DFT results

Within HSE06, AlGeSi<sub>2</sub>Te (space group R-3m) is found to have a minimum vertical separation between the two lowest conduction bands near the CBM (HSE06, up to 5 eV) of 0.02 eV.
Experimentally, SnO (romarchite, P4/nmm) has a formation enthalpy of -285.9 kJ/mol, or -1.4818 eV/atom. SnO (space group P-43n) was studied in r²SCAN+rVV10, where its formation energy equals -1.35 eV atom⁻¹.